{"formula": "gas-phase reaction Si(OH)(OMe)3 → Si(OH)(OMe)2 + OMe", "xc": "a collision-limit estimate on PBE0-D3(BJ)", "remark": "not checked against measurements", "upper-limit estimate of log10(k∞ / s⁻¹) at T = 200 °C": -34.1, "upper-limit estimate of log10(k∞ / s⁻¹) at T = 300 °C": -24.7, "upper-limit estimate of log10(k∞ / s⁻¹) at T = 400 °C": -18.2}
{"formula": "the gas-phase reaction Ru(PF3)3 → Ru(PF3)2 + PF3", "xc": "a collision-limit estimate on ωB97M(2)//PBE0-D3(BJ)", "remark": "not checked against measurements; a ground state's spin is unsure", "upper-limit estimate of log10(k∞ / s⁻¹) at T = 200 °C": 0.5, "upper-limit estimate of log10(k∞ / s⁻¹) at T = 300 °C": 3.7, "upper-limit estimate of log10(k∞ / s⁻¹) at T = 400 °C": 5.9}
{"formula": "gas-phase reaction InH2(iPr) → InH2 + iPr", "xc": "a collision-limit estimate on ωB97M(2)//PBE0-D3(BJ)", "remark": "not checked against measurements", "upper-limit estimate of log10(k∞ / s⁻¹) at T = 200 °C": -7.3, "upper-limit estimate of log10(k∞ / s⁻¹) at T = 300 °C": -2.9, "upper-limit estimate of log10(k∞ / s⁻¹) at T = 400 °C": 0.2}
{"formula": "gas-phase reaction [GeEt2]2 → 2 GeEt2", "xc": "a collision-limit estimate on ωB97M(2)//PBE0-D3(BJ)", "remark": "not checked against measurements", "upper-limit estimate of log10(k∞ / s⁻¹) at T = 200 °C": 2.2, "upper-limit estimate of log10(k∞ / s⁻¹) at T = 300 °C": 5.3, "upper-limit estimate of log10(k∞ / s⁻¹) at T = 400 °C": 7.5}
{"formula": "gas-phase reaction TaF3Cl2 → TaF2Cl2 + F", "xc": "a collision-limit estimate on ωB97M-V//PBE0-D3(BJ)", "remark": "not checked against measurements", "upper-limit estimate of log10(k∞ / s⁻¹) at T = 200 °C": -42.4, "upper-limit estimate of log10(k∞ / s⁻¹) at T = 300 °C": -32.0, "upper-limit estimate of log10(k∞ / s⁻¹) at T = 400 °C": -24.6}
{"formula": "the gas-phase reaction WOF4 → WOF3 + F", "xc": "a collision-limit estimate on r2SCAN-D4//PBE0-D3(BJ)", "remark": "not checked against measurements", "upper-limit estimate of log10(k∞ / s⁻¹) at T = 200 °C": -42.5, "upper-limit estimate of log10(k∞ / s⁻¹) at T = 300 °C": -31.9, "upper-limit estimate of log10(k∞ / s⁻¹) at T = 400 °C": -24.4}
{"formula": "the gas-phase reaction HfBr3 → HfBr2 + Br", "xc": "a collision-limit estimate on PBE0-D3(BJ)", "remark": "not checked against measurements", "upper-limit estimate of log10(k∞ / s⁻¹) at T = 200 °C": -32.4, "upper-limit estimate of log10(k∞ / s⁻¹) at T = 300 °C": -24.0, "upper-limit estimate of log10(k∞ / s⁻¹) at T = 400 °C": -18.0}
{"formula": "gas-phase reaction Mo(SiMe3)F5 → MoF5 + SiMe3", "xc": "a collision-limit estimate on r2SCAN-D4//PBE0-D3(BJ)", "remark": "not checked against measurements", "upper-limit estimate of log10(k∞ / s⁻¹) at T = 200 °C": 3.5, "upper-limit estimate of log10(k∞ / s⁻¹) at T = 300 °C": 6.3, "upper-limit estimate of log10(k∞ / s⁻¹) at T = 400 °C": 8.3}
{"formula": "the gas-phase reaction Te(nPr)2 → Te(nPr) + nPr", "xc": "a collision-limit estimate on CCSD(T)//PBE0-D3(BJ)", "remark": "not checked against measurements", "upper-limit estimate of log10(k∞ / s⁻¹) at T = 200 °C": -4.2, "upper-limit estimate of log10(k∞ / s⁻¹) at T = 300 °C": 0.1, "upper-limit estimate of log10(k∞ / s⁻¹) at T = 400 °C": 3.1}
{"formula": "gas-phase reaction PCl2(OiPr) → PCl2 + OiPr", "xc": "a collision-limit estimate on r2SCAN-D4//PBE0-D3(BJ)", "remark": "not checked against measurements", "upper-limit estimate of log10(k∞ / s⁻¹) at T = 200 °C": -18.3, "upper-limit estimate of log10(k∞ / s⁻¹) at T = 300 °C": -11.7, "upper-limit estimate of log10(k∞ / s⁻¹) at T = 400 °C": -7.0}
{"formula": "the gas-phase reaction TaCl4(NHEt) → TaCl4 + NHEt", "xc": "a collision-limit estimate on r2SCAN-D4//PBE0-D3(BJ)", "remark": "not checked against measurements", "upper-limit estimate of log10(k∞ / s⁻¹) at T = 200 °C": -15.9, "upper-limit estimate of log10(k∞ / s⁻¹) at T = 300 °C": -9.8, "upper-limit estimate of log10(k∞ / s⁻¹) at T = 400 °C": -5.5}
{"formula": "gas-phase reaction RhBr3 → RhBr2 + Br", "xc": "a collision-limit estimate on ωB97M(2)//PBE0-D3(BJ)", "remark": "not checked against measurements; a ground state's spin is unsure", "upper-limit estimate of log10(k∞ / s⁻¹) at T = 200 °C": -5.1, "upper-limit estimate of log10(k∞ / s⁻¹) at T = 300 °C": -1.4, "upper-limit estimate of log10(k∞ / s⁻¹) at T = 400 °C": 1.2}
{"formula": "the gas-phase reaction SiF3(OSiH3) → SiF2(OSiH3) + F", "xc": "a collision-limit estimate on CCSD(T)//PBE0-D3(BJ)", "remark": "not checked against measurements", "upper-limit estimate of log10(k∞ / s⁻¹) at T = 200 °C": -58.4, "upper-limit estimate of log10(k∞ / s⁻¹) at T = 300 °C": -45.2, "upper-limit estimate of log10(k∞ / s⁻¹) at T = 400 °C": -35.9}
{"formula": "gas-phase reaction AlH3(OMe2) → AlH3 + Me2O", "xc": "a collision-limit estimate on PBE0-D3(BJ)", "remark": "not checked against measurements", "upper-limit estimate of log10(k∞ / s⁻¹) at T = 200 °C": 6.3, "upper-limit estimate of log10(k∞ / s⁻¹) at T = 300 °C": 8.1, "upper-limit estimate of log10(k∞ / s⁻¹) at T = 400 °C": 9.4}
{"formula": "gas-phase reaction RhCp(CO)(NCMe) → RhCp(NCMe) + CO", "case": "NCMe: acetonitrile", "xc": "a collision-limit estimate on r2SCAN-D4//PBE0-D3(BJ)", "remark": "not checked against measurements", "upper-limit estimate of log10(k∞ / s⁻¹) at T = 200 °C": -7.7, "upper-limit estimate of log10(k∞ / s⁻¹) at T = 300 °C": -3.1, "upper-limit estimate of log10(k∞ / s⁻¹) at T = 400 °C": 0.1}
{"formula": "gas-phase reaction CoF → Co + F", "xc": "a collision-limit estimate on ωB97M(2)//PBE0-D3(BJ)", "remark": "not checked against measurements", "upper-limit estimate of log10(k∞ / s⁻¹) at T = 200 °C": -31.4, "upper-limit estimate of log10(k∞ / s⁻¹) at T = 300 °C": -23.2, "upper-limit estimate of log10(k∞ / s⁻¹) at T = 400 °C": -17.5}
{"formula": "gas-phase reaction ScCp2(OSiMe3) → ScCp2 + OSiMe3", "xc": "a collision-limit estimate on r2SCAN-D4//PBE0-D3(BJ)", "remark": "not checked against measurements", "upper-limit estimate of log10(k∞ / s⁻¹) at T = 200 °C": -35.4, "upper-limit estimate of log10(k∞ / s⁻¹) at T = 300 °C": -25.8, "upper-limit estimate of log10(k∞ / s⁻¹) at T = 400 °C": -19.0}
{"formula": "gas-phase reaction Rh(acac)(C2H4)2 → Rh(acac)(C2H4) + C2H4", "case": "acac: acetylacetonato", "xc": "a collision-limit estimate on ωB97M-V//PBE0-D3(BJ)", "remark": "not checked against measurements", "upper-limit estimate of log10(k∞ / s⁻¹) at T = 200 °C": 1.4, "upper-limit estimate of log10(k∞ / s⁻¹) at T = 300 °C": 4.5, "upper-limit estimate of log10(k∞ / s⁻¹) at T = 400 °C": 6.6}
{"formula": "gas-phase reaction CuCp(vtms) → CuCp + SiMe3(vinyl)", "case": "vtms: vinyltrimethylsilane", "xc": "a collision-limit estimate on PBE0-D3(BJ)", "remark": "not checked against measurements", "upper-limit estimate of log10(k∞ / s⁻¹) at T = 200 °C": -2.5, "upper-limit estimate of log10(k∞ / s⁻¹) at T = 300 °C": 1.3, "upper-limit estimate of log10(k∞ / s⁻¹) at T = 400 °C": 3.9}
{"formula": "gas-phase reaction Al(NMe2)2(OiPr) → Al(NMe2)2 + OiPr", "xc": "a collision-limit estimate on ωB97M(2)//PBE0-D3(BJ)", "remark": "not checked against measurements", "upper-limit estimate of log10(k∞ / s⁻¹) at T = 200 °C": -34.0, "upper-limit estimate of log10(k∞ / s⁻¹) at T = 300 °C": -24.5, "upper-limit estimate of log10(k∞ / s⁻¹) at T = 400 °C": -17.9}
{"formula": "gas-phase reaction [Lu(OMe)3]2 → 2 Lu(OMe)3", "xc": "a collision-limit estimate on CCSD(T)//PBE0-D3(BJ)", "remark": "not checked against measurements", "upper-limit estimate of log10(k∞ / s⁻¹) at T = 200 °C": -10.4, "upper-limit estimate of log10(k∞ / s⁻¹) at T = 300 °C": -4.8, "upper-limit estimate of log10(k∞ / s⁻¹) at T = 400 °C": -0.9}
{"formula": "gas-phase reaction BH → B + H", "xc": "a collision-limit estimate on r2SCAN-D4//PBE0-D3(BJ)", "remark": "not checked against measurements; the program warned about an electronic state", "upper-limit estimate of log10(k∞ / s⁻¹) at T = 200 °C": -21.0, "upper-limit estimate of log10(k∞ / s⁻¹) at T = 300 °C": -14.6, "upper-limit estimate of log10(k∞ / s⁻¹) at T = 400 °C": -10.1}
{"formula": "gas-phase reaction BiH2Br → BiH2 + Br", "xc": "a collision-limit estimate on PBE0-D3(BJ)", "remark": "not checked against measurements", "upper-limit estimate of log10(k∞ / s⁻¹) at T = 200 °C": -12.0, "upper-limit estimate of log10(k∞ / s⁻¹) at T = 300 °C": -7.2, "upper-limit estimate of log10(k∞ / s⁻¹) at T = 400 °C": -3.8}
{"formula": "gas-phase reaction AsCl2(OiPr) → AsCl2 + OiPr", "xc": "a collision-limit estimate on CCSD(T)//PBE0-D3(BJ)", "remark": "not checked against measurements", "upper-limit estimate of log10(k∞ / s⁻¹) at T = 200 °C": -15.8, "upper-limit estimate of log10(k∞ / s⁻¹) at T = 300 °C": -9.5, "upper-limit estimate of log10(k∞ / s⁻¹) at T = 400 °C": -5.2}